HSE06 gives Li on Mg's site in MgO (space group Fm-3m) (in its lowest form at each charge) (remark: the supercell may bias an open shell's anisotropy; not checked against measurements) a formation energy change ΔE_form of the defect in charge state 0 for a -1.5% hydrostatic change in cell volume of 3 meV, a formation energy change ΔE_form of the defect in charge state 0 for a +1.5% hydrostatic change in cell volume of -8 meV, a formation energy relative to the unstrained crystal at -2% biaxial strain in the (001) plane, most stable orientation, defect charge 0 of -19 meV, a formation energy relative to the unstrained crystal at +2% biaxial strain in the (001) plane, most stable orientation, defect charge 0 of -38 meV, an E_form(ε = -1%) − E_form(ε = 0), uniaxial σ ∥ [110], q = 0, lowest-energy orientation of -3 meV and an E_form(ε = +1%) − E_form(ε = 0), uniaxial σ ∥ [110], q = 0, lowest-energy orientation of -13 meV.
HSE06 gives the N_O-Li_Zn complex in InGaZnO4 (indium gallium zinc oxide) (space group P2/m) (with its cations ordered, in its lowest form at each charge) (remark: the supercell may bias an open shell's anisotropy; not checked against measurements) a ΔEf (q = -1, EF = E_VBM) at a hydrostatic volume change ΔV/V0 = -1.5% of -21 meV, a ΔEf (q = -1, EF = E_VBM) at a hydrostatic volume change ΔV/V0 = +1.5% of 10 meV, a formation enthalpy change of the defect in charge state -1 with -2% equibiaxial strain in the (001) plane, Fermi energy at the valence-band edge of 107 meV, a formation enthalpy change of the defect in charge state -1 with +2% equibiaxial strain in the (001) plane, Fermi energy at the valence-band edge of -100 meV, a formation energy relative to the unstrained crystal at -1% strain under [100] uniaxial stress, charge -1, Fermi energy at the valence band edge of 8 meV and a formation energy relative to the unstrained crystal at +1% strain under [100] uniaxial stress, charge -1, Fermi energy at the valence band edge of -8 meV.
GGA-PBEsol predicts that the point defect Cr_Rh in fcc Rh (remark: it may have changed its form; this method missed its lab check) has a formation energy change ΔE_form for a -1.5% hydrostatic change in cell volume of -59 meV, a change in defect formation energy at -2% biaxial strain in the (111) plane of -130 meV and a change in defect formation energy at +2% biaxial strain in the (111) plane of 90 meV.
HSE06 gives Ti on Ga's site in β-Ga2O3 (space group C2/m) (in its lowest form at each charge) (remark: the supercell may bias an open shell's anisotropy; not checked against measurements) a formation energy change ΔE_form of the defect in charge state 0 for a -1.5% hydrostatic change in cell volume of 59 meV, a formation energy change ΔE_form of the defect in charge state 0 for a +1.5% hydrostatic change in cell volume of -57 meV, a formation energy at -2% (001) biaxial strain relative to the unstrained crystal, q = 0 of 122 meV, a formation energy at +2% (001) biaxial strain relative to the unstrained crystal, q = 0 of -131 meV, a change in defect formation energy at -1% strain under uniaxial stress along [100], charge state 0 of 6 meV and a change in defect formation energy at +1% strain under uniaxial stress along [100], charge state 0 of -5 meV.
GGA-PBEsol predicts that the point defect Si_Ti in B1 TiC (remark: not checked against measurements) has a formation energy change ΔE_form for a -1.5% hydrostatic change in cell volume of -70 meV, a formation energy change ΔE_form for a +1.5% hydrostatic change in cell volume of 66 meV, a change in defect formation energy at -2% biaxial strain in the (001) plane of -182 meV, a change in defect formation energy at +2% biaxial strain in the (001) plane of 95 meV, a ΔEf at -1% strain under uniaxial stress along [100] of -35 meV and a ΔEf at +1% strain under uniaxial stress along [100] of 23 meV.
HSE06 gives Ti on Si's site in diamond cubic Si (space group Fd-3m) (in its lowest form at each charge) a ΔEf (q = -1, EF = E_VBM) at a hydrostatic volume change ΔV/V0 = -1.5% of 94 meV, a ΔEf (q = -1, EF = E_VBM) at a hydrostatic volume change ΔV/V0 = +1.5% of -94 meV, a formation energy relative to the unstrained crystal at -2% biaxial strain in the (001) plane, most stable orientation, defect charge -1, Fermi energy at the valence band edge of -49 meV, a formation energy relative to the unstrained crystal at +2% biaxial strain in the (001) plane, most stable orientation, defect charge -1, Fermi energy at the valence band edge of -404 meV, a change in defect formation energy at -1% strain under uniaxial stress along [110] for charge state -1, most favorable orientation, Fermi level at the VBM of -60 meV and a change in defect formation energy at +1% strain under uniaxial stress along [110] for charge state -1, most favorable orientation, Fermi level at the VBM of -90 meV.
HSE06 predicts that O on N's site in wurtzite GaN (space group P63mc) (in its lowest form at each charge) (remark: not checked against measurements) has a ΔEf (q = +1, EF = E_VBM) at a hydrostatic volume change ΔV/V0 = -1.5% of 12 meV, a ΔEf (q = +1, EF = E_VBM) at a hydrostatic volume change ΔV/V0 = +1.5% of -12 meV, a formation enthalpy change of the defect in charge state +1 with -2% equibiaxial strain in the (001) plane, Fermi energy at the valence-band edge of 93 meV, a formation enthalpy change of the defect in charge state +1 with +2% equibiaxial strain in the (001) plane, Fermi energy at the valence-band edge of 38 meV, a formation energy relative to the unstrained crystal at -1% strain under [100] uniaxial stress, charge +1, Fermi energy at the valence band edge of 53 meV and a formation energy relative to the unstrained crystal at +1% strain under [100] uniaxial stress, charge +1, Fermi energy at the valence band edge of 19 meV.
HSE06 gives the O_C-As_Si complex in 4H-SiC (in its lowest form at each charge) (remark: the pair may not be bound; not checked against measurements) a ΔEf (q = +3, EF = E_VBM) at a hydrostatic volume change ΔV/V0 = -1.5% of 39 meV, a ΔEf (q = +3, EF = E_VBM) at a hydrostatic volume change ΔV/V0 = +1.5% of -38 meV and a formation enthalpy change of the defect in charge state +3 with -2% equibiaxial strain in the (001) plane, Fermi energy at the valence-band edge of 252 meV.
HSE06 gives the P_Si-B_Si complex in beta-Si3N4 (space group P63/m) (in its lowest form at each charge) (remark: the pair may not be bound; not checked against measurements) a ΔEf (q = -2, EF = E_VBM) at a hydrostatic volume change ΔV/V0 = -1.5% of -125 meV, a ΔEf (q = -2, EF = E_VBM) at a hydrostatic volume change ΔV/V0 = +1.5% of 105 meV, a formation enthalpy change of the defect in charge state -2 with -2% equibiaxial strain in the (001) plane, Fermi energy at the valence-band edge of -111 meV, a formation enthalpy change of the defect in charge state -2 with +2% equibiaxial strain in the (001) plane, Fermi energy at the valence-band edge of -55 meV, a change in defect formation energy at -1% strain under uniaxial stress along [100] for charge state -2, most favorable orientation, Fermi level at the VBM of -34 meV and a change in defect formation energy at +1% strain under uniaxial stress along [100] for charge state -2, most favorable orientation, Fermi level at the VBM of -31 meV.
HSE06 gives the point defect O_P in cubic InP (space group F-43m) (in its lowest form at each charge) a formation energy change ΔE_form of the defect in charge state 0 for a -1.5% hydrostatic change in cell volume of -128 meV, a formation energy change ΔE_form of the defect in charge state 0 for a +1.5% hydrostatic change in cell volume of 120 meV, a formation energy at -2% (001) biaxial strain relative to the unstrained crystal, q = 0 of -175 meV, a formation energy at +2% (001) biaxial strain relative to the unstrained crystal, q = 0 of 136 meV, a change in defect formation energy at -1% strain under uniaxial stress along [110], charge state 0 of -40 meV and a change in defect formation energy at +1% strain under uniaxial stress along [110], charge state 0 of 36 meV.
HSE06 predicts that the H_i-Si_La complex in A-La2O3 (in its lowest form at each charge) (remark: not checked against measurements) has a ΔEf (q = -2, EF = E_VBM) at a hydrostatic volume change ΔV/V0 = -1.5% of 79 meV, a ΔEf (q = -2, EF = E_VBM) at a hydrostatic volume change ΔV/V0 = +1.5% of -107 meV, a formation enthalpy change of the defect in charge state -2 with -2% equibiaxial strain in the (001) plane, Fermi energy at the valence-band edge of 23 meV, a formation enthalpy change of the defect in charge state -2 with +2% equibiaxial strain in the (001) plane, Fermi energy at the valence-band edge of -408 meV, a change in defect formation energy at -1% strain under uniaxial stress along [100] for charge state -2, most favorable orientation, Fermi level at the VBM of -74 meV and a change in defect formation energy at +1% strain under uniaxial stress along [100] for charge state -2, most favorable orientation, Fermi level at the VBM of -76 meV.
HSE06 gives the point defect Nb_C in diamond (C) (in its lowest form at each charge) a ΔEf (q = +1, EF = E_VBM) at a hydrostatic volume change ΔV/V0 = -1.5% of 638 meV, a ΔEf (q = +1, EF = E_VBM) at a hydrostatic volume change ΔV/V0 = +1.5% of -622 meV, a formation energy relative to the unstrained crystal at -2% biaxial strain in the (001) plane, most stable orientation, defect charge +1, Fermi energy at the valence band edge of 1634 meV, a formation energy relative to the unstrained crystal at +2% biaxial strain in the (001) plane, most stable orientation, defect charge +1, Fermi energy at the valence band edge of -1214 meV, a change in defect formation energy at -1% strain under uniaxial stress along [110] for charge state +1, most favorable orientation, Fermi level at the VBM of 296 meV and a change in defect formation energy at +1% strain under uniaxial stress along [110] for charge state +1, most favorable orientation, Fermi level at the VBM of -416 meV.
HSE06 predicts that Li on Al's site in wurtzite AlN (space group P63mc) (in its lowest form at each charge) (remark: not checked against measurements) has a formation energy change ΔE_form of the defect in charge state 0 for a -1.5% hydrostatic change in cell volume of 84 meV, a formation energy change ΔE_form of the defect in charge state 0 for a +1.5% hydrostatic change in cell volume of -92 meV, a formation energy at -2% (001) biaxial strain relative to the unstrained crystal, q = 0 of 195 meV, a formation energy at +2% (001) biaxial strain relative to the unstrained crystal, q = 0 of -270 meV, an E_form(ε = -1%) − E_form(ε = 0), uniaxial σ ∥ [100], q = 0, lowest-energy orientation of 23 meV and an E_form(ε = +1%) − E_form(ε = 0), uniaxial σ ∥ [100], q = 0, lowest-energy orientation of -67 meV.
HSE06 gives interstitial F next to interstitial H in bixbyite In2O3 (space group Ia-3) (in its lowest form at each charge) (remark: not checked against measurements) a formation energy change ΔE_form of the defect in charge state 0 for a -1.5% hydrostatic change in cell volume of 163 meV, a formation energy change ΔE_form of the defect in charge state 0 for a +1.5% hydrostatic change in cell volume of -158 meV, a formation energy relative to the unstrained crystal at -2% biaxial strain in the (001) plane, most stable orientation, defect charge 0 of 210 meV, a formation energy relative to the unstrained crystal at +2% biaxial strain in the (001) plane, most stable orientation, defect charge 0 of -238 meV, an E_form(ε = -1%) − E_form(ε = 0), uniaxial σ ∥ [110], q = 0, lowest-energy orientation of 0 meV and an E_form(ε = +1%) − E_form(ε = 0), uniaxial σ ∥ [110], q = 0, lowest-energy orientation of -82 meV.
HSE06 predicts that Mg on Hf's site next to N on O's site in HfO2 (space group Pca21) (in its lowest form at each charge) (remark: not checked against measurements) has a ΔEf (q = +3, EF = E_VBM) at a hydrostatic volume change ΔV/V0 = -1.5% of 146 meV, a ΔEf (q = +3, EF = E_VBM) at a hydrostatic volume change ΔV/V0 = +1.5% of -169 meV, a formation enthalpy change of the defect in charge state +3 with -2% equibiaxial strain in the (001) plane, Fermi energy at the valence-band edge of 227 meV, a formation enthalpy change of the defect in charge state +3 with +2% equibiaxial strain in the (001) plane, Fermi energy at the valence-band edge of -289 meV, a formation energy relative to the unstrained crystal at -1% strain under [100] uniaxial stress, charge +3, Fermi energy at the valence band edge of 59 meV and a formation energy relative to the unstrained crystal at +1% strain under [100] uniaxial stress, charge +3, Fermi energy at the valence band edge of -68 meV.
HSE06 gives the point defect Mg_Al in theta-Al2O3 (in its lowest form at each charge) (remark: the supercell may bias an open shell's anisotropy; not checked against measurements) a formation energy change ΔE_form of the defect in charge state 0 for a -1.5% hydrostatic change in cell volume of 115 meV, a formation energy change ΔE_form of the defect in charge state 0 for a +1.5% hydrostatic change in cell volume of -117 meV, a formation energy at -2% (001) biaxial strain relative to the unstrained crystal, q = 0 of 241 meV, a formation energy at +2% (001) biaxial strain relative to the unstrained crystal, q = 0 of -255 meV, a change in defect formation energy at -1% strain under uniaxial stress along [100], charge state 0 of 25 meV and a change in defect formation energy at +1% strain under uniaxial stress along [100], charge state 0 of -25 meV.
HSE06 gives the point defect N_i in α-quartz SiO2 (space group P3221) (in its lowest form at each charge) (remark: the supercell may bias an open shell's anisotropy; not checked against measurements) a formation energy change ΔE_form of the defect in charge state 0 for a -1.5% hydrostatic change in cell volume of 35 meV, a formation energy change ΔE_form of the defect in charge state 0 for a +1.5% hydrostatic change in cell volume of -30 meV, a formation energy at -2% (001) biaxial strain relative to the unstrained crystal, q = 0 of 100 meV, a formation energy at +2% (001) biaxial strain relative to the unstrained crystal, q = 0 of -67 meV, an E_form(ε = -1%) − E_form(ε = 0), uniaxial σ ∥ [100], q = 0, lowest-energy orientation of 6 meV and an E_form(ε = +1%) − E_form(ε = 0), uniaxial σ ∥ [100], q = 0, lowest-energy orientation of -33 meV.
HSE06 predicts that Ni on Si's site in Si2N2O (space group Cmc21) (in its lowest form at each charge) (remark: the spin is unsure; the supercell may bias an open shell's anisotropy; not checked against measurements) has a formation energy change ΔE_form of the defect in charge state 0 for a -1.5% hydrostatic change in cell volume of 87 meV, a formation energy change ΔE_form of the defect in charge state 0 for a +1.5% hydrostatic change in cell volume of -100 meV, a formation energy at -2% (001) biaxial strain relative to the unstrained crystal, q = 0 of 172 meV, a formation energy at +2% (001) biaxial strain relative to the unstrained crystal, q = 0 of -289 meV, a change in defect formation energy at -1% strain under uniaxial stress along [100], charge state 0 of 58 meV and a change in defect formation energy at +1% strain under uniaxial stress along [100], charge state 0 of -68 meV.